DFT results

1. Ca6ZrO8 (Fm-3m): SCAN theoretical band gap E$_g$ 4.60 eV
2. Ca8N2P2TeSe (Amm2): HSE06 theoretical E$_g$^dir 1.931 eV
3. SrInZn$_2$Ga (Imm2, No. 44): PBEsol ρ(300 K) 14.3 μΩ·cm
4. Ti2Co (I4/mmm), at 2 GPa: PET-OMat-S (machine-learned potential) (remark: without LO-TO splitting) highest Γ-point phonon frequency 337 1/cm
5. Ta$_2$Ru (P$\bar{3}$m1, No. 164): PBEsol cell volume per atom 16.0 Å³ per atom
6. ScMn$_5$ (F$\bar{4}$3m, No. 216): HSE06 (remark: not the ground state) theoretical band gap E$_g$ 0.00 eV
7. Hg$_4$STe$_3$ (P3m1, No. 156): Stillinger-Weber (force field) second-order elastic constant C$_{44}$ 14.26 GPa, ν$_H$ 0.349, longitudinal sound speed in the polycrystalline material 2.915 km/s, v$_t$ (polycrystal) 1.403 km/s, elastic-constant Debye temperature T$_D$ 149.0 K
8. In$_3$GaSe$_3$S (Cm, No. 8), +1% strain applied along the [001] axis: SevenNet-0+D3(BJ) (machine-learned potential) energy difference ΔE with respect to the unstrained lattice 0.465 meV atom⁻¹, σ (uniaxial, tension positive) 0.540 GPa
9. PtCoO$_2$ delafossite, at 10 GPa: PET-OMat-S (machine-learned potential) cell volume per atom 10.0 Å³ per atom
10. La$_2$InGaO$_6$ (R$\bar{3}$, No. 148): TASK CBM effective mass 0.57 mₑ
11. ScInN$_2$ (P2/m, No. 10): PET-OMAD-S (machine-learned potential) incompressibility 180 GPa
12. Zr$_2$Cu$_3$Si (R$\bar{3}$m, No. 166): N12 (remark: doubtful: a missing or small moment may come from starting with too little spin, or none) DOS near E$_F$ (about ±0.2 eV) 1.251 states/eV per atom, electron spin polarization in an energy window around E$_F$ 0.68 %, maximum site-projected spin moment 0.032 μ_B
13. LaRh$_2$ZnIn$_2$ (Cccm, No. 66): SG4 (remark: doubtful: it includes the strain energy of another functional's geometry) E$_f$ -0.46 eV atom⁻¹
14. Ca2FeO3 (Immm): PBEsol (remark: not the ground state; doubtful: it relaxed to a cell whose proportions differ from the given one's by over 8%) net spin moment 0.00 μB/atom
15. SrMgZrPt2 (I-4m2): PET-OMat-S (machine-learned potential) lowest zone-centre optic mode frequency (negative when imaginary) 91.82 1/cm
16. NbZr$_2$CN$_2$ (Imm2, No. 44): PBEsol lowest zone-centre optic mode frequency (negative when imaginary) 166.4 1/cm
17. Rb2KInBr4 (P2/m), +2% uniaxial strain along [001]: r2SCAN cell parameter a 8.192 Å, b 4.772 Å, length of lattice vector c 8.485 Å, D$_{calc}$ 3.421 g/cm3, average nearest-neighbor distance 3.364 Å, shortest In–neighbor distance in the first coordination shell 3.351 Å
18. nickel trialuminide (Pmmm, No. 47): WC DOS near E$_F$ (about ±0.2 eV) 0.421 states/eV per atom
19. BaYBS$_4$ (C2/m, No. 12): WC (remark: doubtful: it includes the strain energy of another functional's geometry) E$_f$ -1.68 eV atom⁻¹
20. MnFe$_5$ (P2/m, No. 10): PBEsol+DMFT largest long-lived d-shell local moment in the paramagnetic state 1.976 μ_B, largest unscreened (instantaneous) d-shell local moment 2.693 μ_B
21. WZrS$_2$Se$_2$ (P3m1, No. 156), +1.6% (0001) biaxial strain: r²SCAN+rVV10 cell parameter a 3.477 Å, length of lattice vector c 12.65 Å, D$_{calc}$ 6.234 g/cm3, average nearest-neighbor distance 2.548 Å, shortest Se–neighbor distance in the first coordination shell 2.582 Å, maximum first-shell bond length around selenium 2.672 Å
22. strontium orthovanadate (R$\bar{3}$m, No. 166): PET-MAD-S 1.6 (machine-learned potential) highest Γ-point phonon frequency of the simulation cell 871.8 1/cm
23. RbKBr$_2$F$_2$ (Cmcm, No. 63): r2SCAN ε$_s$ 8.2
24. WMo$_3$S$_8$ (P$\bar{6}$m2, No. 187), shear strain of +3.38% between the [1$\bar{1}$00] and [0001] directions: rVV10 lowest zone-centre optic mode frequency (negative when imaginary) 12.84 1/cm